Task: estimate the r2SCAN meta-GGA result for CaPtInSn (Cmc2₁).
Answer: real permittivity ε′ at 633 nm 0.03 and imaginary part of the dielectric constant at a wavelength of 633 nm 17

Task: estimate the r2SCAN meta-GGA result for Ba₂Ag₂Au₄Al (I4/mmm).
Answer: width of the photon-energy range with hyperbolic dispersion 0.00 eV and mean imaginary part of the interband dielectric function from 800 to 2500 nm 26